At the r2SCAN+rVV10+SOC level, a (11-20)-oriented surface of ordered Ca$_{2}$NBr$_{0.5}$I$_{0.5}$ (R-3m) (9.3 Å film) (remark: doubtful: it includes the strain energy of another functional's geometry) shows a surface energy γ of 0.9 J m⁻². According to HSE06, a (010)-oriented surface of Hf$_{2}$WTiO$_{8}$ (Immm) (10.0 Å film) (remark: doubtful: it includes the strain energy of another functional's geometry) has a surface energy γ of 1.2 J m⁻². At the r2SCAN level, the (11-20) surface of Mn3Co3Si2 (R3m) (5.9 Å film) shows a surface energy γ of 1.9 J m⁻². At the r2SCAN level, the (001) surface of CoPtSi2 (P21) (14.1 Å film) shows a surface energy γ of 1.0 J m⁻². According to MACE-MPA-0 (machine-learned potential), the (010) surface of Rh5Si3 (Pbam) (15.2 Å film) has a surface energy γ of 2.0 J m⁻². According to PET-OMat-S (machine-learned potential), a (11-20)-oriented surface of Sb$_{4}$Te$_{3}$ (R-3m) (10.8 Å film) has a surface energy γ of 0.3 J m⁻². According to PET-OMAD-S (machine-learned potential), a (001)-oriented surface of Ag$_{3}$Te$_{2}$ (P-42$_{1}$m) (15.4 Å film) has a surface energy γ of 0.3 J m⁻². At the r2SCAN+D3(BJ)-ATM+SOC level, the (11-20) surface of LiCaGaF6 (P312) (10.2 Å film) shows a surface energy γ of 0.9 J m⁻². At the r2SCAN level, a (11-20)-oriented surface of Y$_{4}$ZnC$_{2}$Bi (P-6m2) (7.2 Å film) shows a surface energy γ of 0.9 J m⁻². At the r2SCAN level, a (110)-oriented surface of Zr$_{6}$N$_{5}$ (C2/m) (9.3 Å film) shows a surface energy γ of 2.3 J m⁻². At the r2SCAN level, the (100) surface of BaMg2O3 (Immm) (7.1 Å film) shows a surface energy γ of 1.3 J m⁻². At the PBEsol level, a (110)-oriented surface of MgLaZnIn (F-43m) (7.7 Å film) shows a surface energy γ of 0.9 J m⁻². At the PET-OMat-S (machine-learned potential) level, the (11-20) surface of Cd2Zn2S3Te (R3m) (6.1 Å film) shows a surface energy γ of 0.2 J m⁻². According to r2SCAN, a (110)-oriented surface of Hf$_{3}$TaMn$_{4}$ (P4/mmm) (8.7 Å film) (remark: doubtful) has a surface energy γ of 1.8 J m⁻². According to r2SCAN, a (100)-oriented surface of Pd$_{2}$NiF$_{8}$ (C2/m) (4.5 Å film) (remark: not the ground state) has a surface energy γ of 0.8 J m⁻². According to rMS-RPBEl, a (11-20)-oriented surface of CsNaPH (P3m1) (5.1 Å film) (remark: doubtful: it includes the strain energy of another functional's geometry) has a surface energy γ of 0.2 J m⁻².